First-principles data

MgO, N substituting for O, 1 in 16 by SevenNet-0 (machine-learned potential) -> substitution energy 5.2 eV
TiTaAl4 (Imma, No. 74), Ge substituting for Al (site 2 of 4), 1 in 16 by DFT (PBE) -> substitution energy 0.4 eV
β-BaZn2As2 (I4/mmm, No. 139), P substituting for As, 1 in 10 by r2SCAN meta-GGA -> substitution energy 0.0 eV
In2AlAs3 (P3m1, No. 156), Ge substituting for As (site 5 of 6), 1 in 24 by r2SCAN meta-GGA -> substitution energy 1.4 eV
ordered Mg0.25Cd0.75S (P2_1/m, No. 11), P substituting for S (next to 6 Cd), 1 in 16 by LAK (remark: doubtful: it includes the strain energy of another functional's geometry) -> substitution energy 2.7 eV
ZrSiC2 (R3m, No. 160), In substituting for Si, 1 in 7 by AM05 (remark: doubtful: it includes the strain energy of another functional's geometry) -> substitution energy 1.9 eV
R8 Si, substitutional Al atom (site 2 of 2), 1 in 32 by PET-OMat-S (machine-learned potential) -> substitution energy 0.4 eV
Zr2SSeTe2 (P3m1, No. 156), Br substituting for Te (site 1 of 2), 1 in 8 by PET-OMat-S (machine-learned potential) (remark: doubtful: it includes the strain energy of another functional's geometry) -> substitution energy -1.2 eV
Na2TaO3 (C2/m, No. 12), Cd substituting for Na (site 2 of 3), 1 in 12 by PET-OMat-S (machine-learned potential) -> substitution energy 3.5 eV
InGaZnO4 (R3m, No. 160), Cd substituting for Ga, 1 in 4 by SevenNet-l3i5+D3(BJ) (machine-learned potential) -> substitution energy 3.6 eV
WMoGe2Si2 (Cmmm, No. 65), Sb substituting for Ge, 1 in 12 by r2SCAN meta-GGA -> substitution energy 1.6 eV
SiC (P3m1, No. 156), P substituting for C (site 2 of 5), 1 in 20 by DFT (PBEsol) (remark: doubtful: it includes the strain energy of another functional's geometry) -> substitution energy 2.3 eV
MgInAlO4 (R3m, No. 160), Sn substituting for Al, 1 in 4 by DFT (PBEsol) -> substitution energy 5.2 eV
In3GaS4 (P3m1), Al substituting for In (site 3 of 3), 1 in 12 by r²SCAN+rVV10 (remark: doubtful: it includes the strain energy of another functional's geometry) -> substitution energy -0.8 eV
diamond (C), substitutional Si atom, 1 in 54 by DFT-LDA (remark: doubtful: it includes the strain energy of another functional's geometry) -> substitution energy 4.2 eV
SrFeCO2 (P4/mmm, No. 123), Ni substituting for Fe, 1 in 6 by DFT (PBE) -> substitution energy 1.2 eV
ordered Sn0.125Si0.875 (P-43m, No. 215), Sb substituting for Sn, 1 in 4 by MACE-MPA-0 (machine-learned potential) -> substitution energy 0.1 eV
B2 ScAl, Zr substituting for Sc, 1 in 16 by r2SCAN meta-GGA -> substitution energy 0.3 eV
PtTe (R-3m), Sb substituting for Te, 1 in 14 by rev-vdW-DF2 (remark: doubtful) -> substitution energy 0.1 eV
FeB-type TiB, Nb substituting for Ti, 1 in 16 by r²SCAN+SOC (remark: doubtful: it includes the strain energy of another functional's geometry) -> substitution energy 0.0 eV
CuAlTe2 (I-42d, No. 122), Hg substituting for Al, 1 in 8 by PBE+D3(BJ) -> substitution energy 1.0 eV
CrTaO4 (Cmmm), Hf substituting for Ta, 1 in 4 by DFT (PBE) (remark: doubtful) -> substitution energy -1.4 eV
GaN (Cmc2_1, No. 36), Mg substituting for Ga, under -1.2% of biaxial strain in the (11-20) plane, 1 in 16 by PET-OMat-S (machine-learned potential) -> substitution energy 0.4 eV
GeBiSbTe4 (R3m, No. 160), Al substituting for Ge, 1 in 4 by rev-vdW-DF2 -> substitution energy -0.2 eV
GaAs, Fe substituting for Ga, 1 in 27 by PET-OMat-S+D3(BJ) (machine-learned potential) -> substitution energy 1.6 eV
ordered Sn1.5Ge1.5N4 (Imm2, No. 44), Sb substituting for Ge (4-fold site), 1 in 6 by r2SCAN meta-GGA (remark: doubtful: it includes the strain energy of another functional's geometry) -> substitution energy 1.5 eV
quartz (SiO2) (P3_221, No. 154), B substituting for Si, 1 in 9 by r2SCAN meta-GGA (remark: doubtful: it includes the strain energy of another functional's geometry) -> substitution energy 4.7 eV
TaWS2Se2 (P-6m2), Bi substituting for Ta, 1 in 4 by optB88-vdW -> substitution energy 4.9 eV
Sb4Se3Te3 (P-1), P substituting for Se (6-fold site), 1 in 9 by PBE+D3(BJ) -> substitution energy 1.0 eV
ordered Cd0.5Zn0.5Te (P3m1, No. 156), Al substituting for Zn, 1 in 9 by DFT (PBE) -> substitution energy 0.8 eV
ZrNb3C4 (R-3m, No. 166), Sc substituting for Nb (site 2 of 2), 1 in 12 by WC (remark: doubtful: it includes the strain energy of another functional's geometry) -> substitution energy -0.8 eV
LaIrSi3 (I4mm, No. 107), Ag substituting for Ir, 1 in 5 by r2SCAN meta-GGA -> substitution energy 2.9 eV